DFT results

According to PBEsol, V_Hf⁰ (site 1 of 3) in Hf3Zr3CN5 (#156) (36-atom cell) has a density of states within about 0.4 eV of the Fermi energy of 0.246 states/eV per atom.
At the HSE06 level, a neutral Al-on-Y antisite (13-fold site) in Y9Al3N2 (P-3m1) (28-atom cell) shows a density of states within about 0.4 eV of the Fermi energy of 0.539 states/eV per atom.
At the PBEsol level, Cu_Ru in SrRu2SiP (#107) (1 in 10) shows a density of states within about 0.4 eV of the Fermi energy of 0.384 states/eV per atom.
According to HSE06, Sc2Cu2Zn3 (#12) has a density of states within about 0.4 eV of the Fermi energy of 0.440 states/eV per atom.
At the PBEsol level, Sr_i⁰ in SrRh4Si3 (#123) (32-atom cell) shows a density of states within about 0.4 eV of the Fermi energy of 0.409 states/eV per atom.
According to SOGGA, HfTa3C2 (#194) has a density of states within about 0.4 eV of the Fermi energy of 0.601 states/eV per atom.
At the HSE12 level, BaPt4Pd8 (#12) shows a density of states within about 0.4 eV of the Fermi energy of 0.675 states/eV per atom.
At the PBEsol level, Pt2AuAg3 (P-3m1) shows a density of states within about 0.4 eV of the Fermi energy of 0.385 states/eV per atom.
At the PBEsol level, a neutral Cu-on-Ir antisite (site 1 of 2) in Zr2CrIr2CuAl2 (P-4m2) (32-atom cell) shows a density of states within about 0.4 eV of the Fermi energy of 0.547 states/eV per atom, a spin polarization P close to the Fermi level of -36.93 %, a total spin moment ms of the cell of 7.646 μ_B and a largest atomic spin magnetic moment of 1.856 μ_B.
At the HSE06 level, V_Sb⁰ (site 1 of 2) in a sheet of Sb3Se4 (28-atom cell) shows a density of states within about 0.4 eV of the Fermi energy of 0.153 states/eV per atom.
At the PBEsol level, CoPt3Ni2Cu2Al8 (#107) shows a density of states within about 0.4 eV of the Fermi energy of 0.343 states/eV per atom, a spin polarization P close to the Fermi level of -1.95 %, a largest atomic spin magnetic moment of 0.662 μ_B and a mixing enthalpy with respect to P4mm Co2NiCuAl4 and P4mm Pt2NiCuAl4 of -0.611 meV atom⁻¹.
According to r2SCAN+D3(BJ), V_Sr⁰ (12-fold site) in ordered Ba2.5Sr2.5Mg (#12) (36-atom cell) has a density of states within about 0.4 eV of the Fermi energy of 1.323 states/eV per atom.
At the HISS level, a neutral V vacancy (6-fold site) in V5GaGe2 (C2/c) (32-atom cell) shows a density of states within about 0.4 eV of the Fermi energy of 0.497 states/eV per atom.
According to HSE06, TiTaSe4 (#12) has a density of states within about 0.4 eV of the Fermi energy of 0.273 states/eV per atom.
According to r²SCAN, Hf_Sc (12-fold site) in Sc5Pd2Au (#140) (1 in 20) has a density of states within about 0.4 eV of the Fermi energy of 1.034 states/eV per atom.
According to HSE06, Si substituting for O (6-fold site) in SrRuO3 (I4/mcm) (1 in 24) has a density of states within about 0.4 eV of the Fermi energy of 0.036 states/eV per atom, a spin polarization P close to the Fermi level of -94.74 %, a total spin moment ms of the cell of 14 μ_B and a largest atomic spin magnetic moment of 1.277 μ_B.
According to HSE12s, As_Si in Ti3FeAl3Si2 (#157) (1 in 6) has a density of states within about 0.4 eV of the Fermi energy of 0.451 states/eV per atom.
At the r²SCAN level, Al_Au in TiAu4 (#87) (6.25% Al) (remark: doubtful: the average over energy may be far from the value at the Fermi level itself, and can even change the other way) shows a density of states within about 0.4 eV of the Fermi energy of 0.688 states/eV per atom.
At the optB86b-vdW level, Ti_Al⁰ (next to 8 Al, 2 Ti and 2 W) in TiNb2WAl12 (#35) (48-atom cell) shows a density of states within about 0.4 eV of the Fermi energy of 0.284 states/eV per atom.
At the r²SCAN level, AgCu2AlIn3 (#38) shows a density of states within about 0.4 eV of the Fermi energy of 0.352 states/eV per atom.
According to PBEsol, Pd3Ge (#140) has a density of states within about 0.4 eV of the Fermi energy of 0.330 states/eV per atom.
According to PBEsol, ordered Si0.5Ge0.125Sn0.375 (#146) has a density of states within about 0.4 eV of the Fermi energy of 0.318 states/eV per atom.
According to SOGGA, YRh2NiB (#10) has a density of states within about 0.4 eV of the Fermi energy of 0.163 states/eV per atom.
According to LDA, Ru2RhNi2Al5 (P4mm) has a density of states within about 0.4 eV of the Fermi energy of 0.464 states/eV per atom.
At the r²SCAN level, V_P⁰ (6-fold site) in ScRu6P4 (#187) (33-atom cell) shows a density of states within about 0.4 eV of the Fermi energy of 0.541 states/eV per atom.
At the TM level, YbPtGe (Pnma) shows a density of states within about 0.4 eV of the Fermi energy of 0.473 states/eV per atom.
According to HSE12s, FePt3Ni2 (Cmmm) (remark: doubtful: the cells may be in different spin or electronic states, so their differences needn't come from the stated change) has a density of states within about 0.4 eV of the Fermi energy of 0.263 states/eV per atom, a spin polarization P close to the Fermi level of -28.18 % and a largest atomic spin magnetic moment of 3.853 μ_B.
At the PBEsol level, Zn_Pt in ordered W0.5Mo0.5Pt (#123) (1 in 16) shows a density of states within about 0.4 eV of the Fermi energy of 0.756 states/eV per atom.
At the r2SCAN+rVV10 level, Mo substituting for Nb (site 1 of 5) in TiNb10 (C2/m) (1 in 30) shows a density of states within about 0.4 eV of the Fermi energy of 1.350 states/eV per atom.
According to r²SCAN, Cd substituting for Mo in Mo3Al2C (P4132) (1 in 12) has a density of states within about 0.4 eV of the Fermi energy of 0.554 states/eV per atom.
At the r²SCAN level, Br_Se (site 1 of 6) in TaWSSe3 (#8) (1 in 12) shows a density of states within about 0.4 eV of the Fermi energy of 0.230 states/eV per atom.
According to r2SCAN+rVV10, Au_Pt (site 4 of 4) in VPt9Pd2 (#123) (1 in 36) has a density of states within about 0.4 eV of the Fermi energy of 1.195 states/eV per atom, a spin polarization P close to the Fermi level of 15.46 % and a largest atomic spin magnetic moment of 1.479 μ_B.